Calculations on monoclinic lutetium pyrosilicate(010) (P2_1/c) (10.6 Å film) with PBEsol+D3 yield an E_vac − E_VBM of 6.54 eV.